Computed values

EtSH adsorbed on α-quartz SiO2(0001) with 9.7 F per nm², coverage 0.70 per nm², intact
functional: r2SCAN+rVV10
remark: not checked against measurements
adsorption energy, defined as E(adsorbate/surface) − E(surface) − E(free adsorbate): -0.31 eV

nickel silicide Ni2Si (Pnma), V(Ni)–O(i) pair, vacancy on the 4c Ni site whose nearest neighbor is Si at 2.32 Å
functional: DFT (PBEsol)
remark: not checked against measurements
relative formation energy of O (most stable site = 0) under extreme Ni-rich conditions, at which a native defect forms at no energy cost: 0.36 eV
relative formation energy of O (most stable site = 0) under extreme Si-rich conditions, at which a native defect forms at no energy cost: 0.00 eV
formation energy relative to the most stable O site, at the midpoint of the chemical potential range: 0.00 eV

W on Ga's site with added H near the interface of amorphous SiO2 on β-Ga2O3(-201), 2.6 Å into the β-Ga2O3 from interface 1
functional: hybrid DFT (HSE06)
remark: one site in one model; includes a wider rearrangement of the stack; not checked against measurements
E_bind of H (isolated-atom reference, positive = stable against loss of the atom), same charge 0 with and without the atom: 1.98 eV
binding energy (positive if bound) relative to a free H atom (Fermi level at the CBM of β-Ga2O3): 1.98 eV

N(CH3)2* → CH3NCH2* + H* on Si-terminated NbSi2(10-12) with 13.7 Si/nm² preadsorbed, 1.53 nm² cell
functional: optB88-vdW//rev-vdW-DF2
remark: the same calculation in rev-vdW-DF2 missed its lab check on clean surfaces' barriers; the surface itself rearranges; the layer rearranges into a lower form than its reference; the layer has a lower arrangement that the search missed
reverse reaction barrier with respect to separately adsorbed products: 1.17 eV

gaseous Y(OH)2, name: dihydroxoyttrium
functional: binary-encounter-Bethe (BEB) theory on G0W0 levels//ωB97X-D3(BJ)
remark: not checked against measurements
total ionisation cross section σ_ion for 8 eV electrons: 1.02 Å²
total ionisation cross section σ_ion for 10 eV electrons: 1.74 Å²
total ionisation cross section σ_ion for 12 eV electrons: 2.42 Å²
total ionisation cross section σ_ion for 15 eV electrons: 3.74 Å²
total ionisation cross section σ_ion for 20 eV electrons: 5.58 Å²
total ionisation cross section σ_ion for 30 eV electrons: 7.67 Å²

beta-Si3N4, Ge(Si)–C(Si) pair, net spin 0 μB at charge -2 and 1 μB at charge -3, in a metastable form at charge -2
functional: DD-r2SCAN
remark: one charge is never the lowest (negative U); one vibration describes it poorly; the carrier changes its orbital on the way; from an extrapolated curve; such barriers missed their lab check, and real ones can be far lower
classical electron-capture energy barrier from the crossing of the configuration-coordinate curves, initial charge -2: 0.67 eV

Ti(NMe2)4 adsorbed on fluorinated bixbyite In2O3(111), with 3.4 bridging F per nm², coverage 0.56 per nm², intact
functional: ωB97M-V//r2SCAN+rVV10
remark: not checked against measurements; a bond of the surface opens
adsorption energy, defined as E(adsorbate/surface) − E(surface) − E(free adsorbate): -2.78 eV

the reaction RhCl(CO)2* + Si* → Rh(CO)2* + SiCl* on Rh(100)
functional: RPBE//rev-vdW-DF2
remark: this method puts whole depositions too far uphill
reaction energy at infinite separation of the adsorbed species: -0.61 eV

rutile SnO2 (P42/mnm), interstitial Cu, charge +2, 1 unpaired electron, no free-carrier scattering, 1e20 defects/cm³
functional: HSE06 (partly with r2SCAN force constants) + T-matrix and Boltzmann transport
remark: the same calculation in r2SCAN missed its lab check on dopants that give free carriers; the defect's scattering is probably a little low; leaves out scattering by the defect's spin or reorientation
average phonon-defect relaxation rate 1/τ at 1.5 THz, force-constant change only: 3.7 ns⁻¹
average phonon-defect relaxation rate 1/τ at 2 THz, force-constant change only: 15 ns⁻¹
average phonon-defect relaxation rate 1/τ at 3 THz, force-constant change only: 95 ns⁻¹
average phonon-defect relaxation rate 1/τ at 4 THz, force-constant change only: 81 ns⁻¹
average phonon-defect relaxation rate 1/τ at 6 THz, force-constant change only: 110 ns⁻¹
average phonon-defect relaxation rate 1/τ at 8 THz, force-constant change only: 120 ns⁻¹

non-crystalline In-Ga oxide of metal composition In:Ga = 1:2, Ga atom (bonded to 4 O; 3.82 Å from the defect) at an O vacancy (charge 0; the missing O was bonded to 1 In and 2 Ga; nearest metals Ga at 1.5 Å, In at 1.5 Å, Ga at 2.5 Å, Ga at 3.3 Å and In at 3.4 Å)
functional: LAK on r2SCAN geometries
remark: such values missed their lab check; a learned potential made the glass
⁷¹Ga quadrupolar coupling constant C_Q: 10.7 MHz

vanadium nitride VN (P-6m2), Cd(V)
functional: RPBE on r2SCAN geometries
remark: not checked against measurements; a structure wasn't relaxed in its final electronic state
dissolution energy of Cd with elemental bulk Cd and V as reference states: 6.79 eV

beryllium telluride BeTe (F-43m), in tension along [111], other stresses relaxed
functional: DFT (r2SCAN)
volumetric strain at a tensile strain of 15%: 12.0 %

Zr on Mo's site beside O on S's site in free-standing monolayer 2H-MoS2
functional: hybrid DFT (HSE06)
remark: such sites, shapes and spins missed their lab check
M_tot (spin only, q = +1): 1 μB
d(Zr–O) to the nearest neighbour at q = +1: 2.05 angstrom
Bader partial charge on the Zr atom, cell charge +1: 2.06 e
d(O–Zr) to the nearest neighbour at q = +1: 2.05 angstrom
Bader partial charge on the O atom, cell charge +1: -1.15 e
d(Zr–O) to the nearest neighbour at q = 0: 2.07 angstrom

ferroelectric o-phase (Pca21) ZrO2 (001) layer between two grounded W (110) contacts, 10 cation planes thick, bcc W strained to fit the film, abrupt single-domain model, polarization counted from cubic fluorite
functional: RPBE on r2SCAN+rVV10 geometries
remark: not checked against measurements
internal electric field along the film normal (positive along the polarization): 1.2 MV/cm

non-crystalline In-Zn oxide of metal composition In:Zn = 1:1, Zn atom (bonded to 4 O; 3.11 Å from the defect) at an O vacancy holding one H (charge -1; as H on metal; the missing O was bonded to 1 In and 2 Zn; nearest metals Zn at 1.7 Å, In at 1.9 Å, Zn at 2.0 Å, Zn at 3.1 Å and Zn at 3.4 Å)
functional: DFT (r2SCAN)
remark: not checked against measurements; a learned potential made the glass; it may ionize in a larger cell; metals trap two of the electrons, and in HSE06 such forms are almost never as stable as charge +1; without the cell's charged background, about 0.2 eV higher per unit of positive charge; with the core hole its sign may differ
ΔEB(Zn 1s, initial state) with respect to the pristine-film Zn average: 0.02 eV
initial-state Zn 1s core-level shift (CLS) from the same atom's binding energy in the pristine structure: -0.03 eV

diffusion of the interstitial H in bulk θ-CuAl2
functional: rev-vdW-DF2
remark: the same calculation in r2SCAN missed its lab check
diffusion barrier: 0.15 eV